DFT results

compound	case	functional	remark	⁷¹Ga quadrupolar coupling constant C_Q [MHz]
amorphous InGaZnO4 (cooled at 270 K/ps)	Ga atom (bonded to 4 O; 2.92 Å from the defect) at an O vacancy (charge 0; the missing O was bonded to 2 In and 1 Ga; nearest metals In at 1.0 Å, In at 2.2 Å, Ga at 2.9 Å, Ga at 3.4 Å and Zn at 3.7 Å)	HSE06 on r²SCAN geometries	such values missed their lab check; a learned potential made the glass; the structure isn't a minimum in HSE06	28.5